- Ti₁₃Co₈Al₉ [R3m]: r2SCAN computed band gap 0.00 eV
- Sc3HfAl4 [Pmma]: r2SCAN average atomic basin volume of scandium from Bader analysis 12.5 Å³, average atomic basin volume of hafnium from Bader analysis 20.1 Å³, average atomic basin volume of aluminum from Bader analysis 23.7 Å³
- Ti8O2N3 [C2/m]: r2SCAN imaginary dielectric function ε_2 (interband only) at 3 eV 12, imaginary dielectric function ε_2 (interband only) at 5 eV 5.8
- BaCe₂MnN₄ [Cmcm]: r2SCAN volume per atom 16.4 Å^3/atom
- Ba₂Pt₆AlGe [C2/m]: r2SCAN Ge 4s electron count per atom (filled states) 1.4, band center ε_4s − E_F of occupied Ge states -9.44 eV, Ge 4p electron count per atom (filled states) 3.0, band center ε_4p − E_F of occupied Ge states -3.81 eV
- Sc₃Au [Immm]: r2SCAN volume-specific absorption cross-section σ_abs/V of a small sphere in H₂O (400–700 nm) 23 μm²/μm³, volume-specific absorption cross-section σ_abs/V of a small sphere in H₂O (700–1350 nm) 6.7 μm²/μm³
- UPCl₁₀ [P1̄]: HSE06 computed band gap 3.77 eV
- Sr₂GaBi₅ [I4mm]: r2SCAN+rVV10 Drude plasma energy ħΩ_p 5.34 eV, r.m.s. Fermi speed 7.88 ×10⁵ m/s, resistivity–mean free path product (ρλ) 14.9 ×10⁻¹⁶ Ω m², minimum plasma frequency 4.29 eV, largest intraband plasma frequency 5.79 eV, resistivity–mean free path product along the best axis 12.8 ×10⁻¹⁶ Ω m²